DFT results

compound; symmetry; system; method; result
monoclinic LaSeO₃F(001) surface; P2₁/m, No. 11; 13.4 Å thick; r2SCAN+D3(BJ)-ATM; γ_surf 0.66 J/m²
trigonal TiMo₂SiC₄(112̄0) surface; P3m1, No. 156; 5.0 Å thick; PET-OMAD-S (machine-learned potential); γ_surf 1.95 J/m²
Mg2PdAu6; C2/m; -; HSE06; density of states within about 0.2 eV of the Fermi energy 0.243 states/eV per atom
monoclinic rubidium telluride (Rb₂Te₅); C2/m, No. 12; (001)-oriented surface, 10.2 Å thick; HSE06; calculated band-gap energy 1.25 eV